Calculated properties

When the reaction RhCp(CO)2* → Rh(CO)2* + (Cp)* on Rh(211) precovered with 7.9 O per nm² (1.78 nm² cell) is calculated with rev-vdW-DF2 (remark: this method missed its lab check on clean surfaces' barriers; the layer rearranges into a higher form than its reference, and a lower one may exist; the clean surface's value is doubtful), the ETS(covered) − ETS(clean), both relative to the gas phase is 2.96 eV.
We ran optB88-vdW//rev-vdW-DF2 on chlorine loss from adsorbed SiH2Cl2 (SiH2Cl2* → SiH2Cl* + Cl*) on the Si-terminated C54-TiSi2(111) slab carrying 4.4 preadsorbed CH3CH(CH3)O/nm² (supercell area of 1.36 nm²) (remark: the same calculation in rev-vdW-DF2 missed its lab check on clean surfaces' barriers; the layer has a lower arrangement that the search missed; the surface itself rearranges; counts from the reactant's rearranged layer; the top may be too high, as its layer is in a higher form than the reactant's; the search may have missed a lower arrangement of the layer; getting through the layer probably has a higher barrier; it binds differently on the clean surface; the clean surface's value is doubtful) and found that its ETS(covered) − ETS(clean), both relative to the gas phase is 1.22 eV.
We ran optB88-vdW//rev-vdW-DF2 on the reaction Ru(chd)(CO)3* → Ru(chd)(CO)2* + CO* on Ru(10-15) precovered with 5.9 CO per nm² (1.69 nm² cell, chd: 1,3-cyclohexadiene) (remark: the same calculation in rev-vdW-DF2 missed its lab check on clean surfaces' barriers; the clean surface was searched harder than the layer; it binds differently on the clean surface) and found that its ETS(covered) − ETS(clean), both relative to the gas phase is 0.09 eV.
We ran optB88-vdW//rev-vdW-DF2 on the reaction Sc(acac)3* → Sc(acac)2* + acac* on Al/Sc-terminated Al3Sc(111) precovered with 15.3 Al per nm² (2.03 nm² cell, acac: acetylacetonate) (remark: the same calculation in rev-vdW-DF2 missed its lab check on clean surfaces' barriers; the barrier may be far too high, as the path may not begin at the reactant's lowest pose; the surface itself rearranges; DFT didn't follow the whole path; it binds differently on the clean surface) and found that its ETS(covered) − ETS(clean), both relative to the gas phase is 0.80 eV.